Within DFT-r2SCAN, the (111) surface of Ho3Tl intermetallic (Pm-3m) is found to have a γ_surf of 1.0 J/m2.